As1 Bi1 O8 P1 Sb1 [Pm, monoclinic] by r2SCAN+D4 (remark: doubtful: the cell and its end members may not have kept one structure) => energy of mixing from BiSbAs2O8 and BiSbP2O8 in the Pm structure 9.958 meV/atom